- V4Mo3Sn (P4/mmm): r²SCAN V 3d partial density of states at the Fermi level per eV per V atom 0.67, Mo 4d partial density of states at the Fermi level per eV per Mo atom 0.26, Sn 5s partial density of states at the Fermi level per eV per Sn atom 0.022, Sn 5p partial density of states at the Fermi level per eV per Sn atom 0.17
- K2PbNpO6 (Fm-3m): HSE06 calculated energy band gap 2.62 eV
- LaAg2Sn (Fm-3m), 119Sn Mössbauer spectrum: r²SCAN isomer shift (IS) at the Sn site relative to CaSnO3 or SnO2 1.88 mm/s, Mössbauer quadrupole splitting of tin 0.00 mm/s
- AgAu5Bi (P4/mmm): r²SCAN ε″ (interband, 3 eV) 7.8, ε″ (interband, 5 eV) 4.3
- WNi9Sn2 (P4/mmm): r²SCAN real part of the dielectric function at 633 nm -7.1, imaginary part of the relative permittivity at 633 nm 24
- TlAuPaTe3 (P21/m): r2SCAN+rVV10 calculated minimum direct energy gap 0.57 eV, calculated band gap including spin-orbit coupling 0.00 eV
- CuGaCr4S8 (F-43m): r²SCAN dE_g/dP -13.4 meV/GPa, calculated volumetric deformation potential of the energy gap 1.30 eV, calculated direct-gap volume deformation potential aV 1.30 eV, log-log slope of magnetic moment versus volume 0.44, bulk modulus of elasticity 97.1 GPa
- Hf5Zr2N2 (C2/m): r²SCAN (remark: metallic, and in good metals electrons carry most of the heat) B/G ratio 2.36, longitudinal elastic wave velocity (vl) 4.46 km s⁻¹, transverse sound velocity 2.32 km s⁻¹, Debye-averaged speed of sound 2.60 km s⁻¹, T_Debye 294 K, κL,min 0.73 W/mK
- La6Al2Sn (Immm): r²SCAN calculated band gap including spin-orbit coupling 0.00 eV
- HfFeGa5 (P4/mmm): r²SCAN Fermi-level density of states g(EF) in the presence of SOC 0.36 per eV per atom
- Ti2VAl2 (Amm2): r²SCAN mean atomic volume 15.6 Å³ per atom
- La4GaSiN (Cmcm): r²SCAN resistivity–mean free path product along the worst axis 46.6 ×10⁻¹⁶ Ω m²